Crystal & System & Method & Remark & log10 k (s⁻¹) for barrier crossing from the adsorbed state, 300 °C & log10 k (s⁻¹) for barrier crossing from the adsorbed state, 400 °C \\
\hline
α-cristobalite SiO2(101) with 4.9 single Si-OH groups per nm² & reaction O-SiH2Me* + O3 → O-SiH2(OOOMe)* (oxidant's insertion; following O-H* + SiH3Me → O-SiH2Me* + H2; the grafted Si is bonded to one O of the surface), 1.63 nm² surface cell & transition-state theory on rev-vdW-DF2//r2SCAN+rVV10 & not checked against measurements; a lower path may exist; one determinant describes ozone poorly & 5.1 & 6.1 \\